Simulation summary

Task: estimate the DFT (PBEsol) result for Pd4MnW (P4/mmm, tetragonal) (remark: not the ground state).
Answer: net moment 0.7 μB per atom

Task: estimate the N12 result for Zr4HfC4As (I4/mmm, tetragonal).
Answer: volume 14 Å³ per atom

Task: estimate the GLLB-SC result for C7H3IN4 (P21, monoclinic) (at 1.5 GPa).
Answer: calculated band gap 3.5 eV

Q: What does DD-r²SCANH give for Li2ThBi2 (P-3m1)?
A: The calculated band gap is 1.0 eV.

Task: estimate the DFT-LDA result for copper(I) nitride (Pm-3m, cubic) (ε_biax = -1.6% in the (110) plane).
Answer: energy relative to the unstrained cell 4.295 meV/atom and mean in-plane stress, positive in tension -3.316 GPa

Task: estimate the DFT (PBEsol) result for Cr5RbS8 (C2/m, monoclinic) (+1.5% equibiaxial strain in (001), other strain components zero).
Answer: calculated band gap 0.2 eV

Task: estimate the HISS result for lanthanum hexaboride (Pm-3m, cubic).
Answer: calculated band gap 0.0 eV

Task: estimate the PET-OMat-S (machine-learned potential) result for Ru3Ti (Imm2, orthorhombic).
Answer: energy of formation -0.2 eV per atom